r²SCAN+rVV10 run on Cs2PdI2Br2 (No. 65) finished: density = 4.28 g/cm^3, E_hull (compound itself excluded from the hull) = 52 meV atom⁻¹, cohesion energy = 2.94 eV per atom
r2SCAN run on Li3CuRh4O8 (R-3m) finished: density = 6.71 g/cm^3, E_hull (compound itself excluded from the hull) = 75 meV atom⁻¹, cohesion energy = 4.51 eV per atom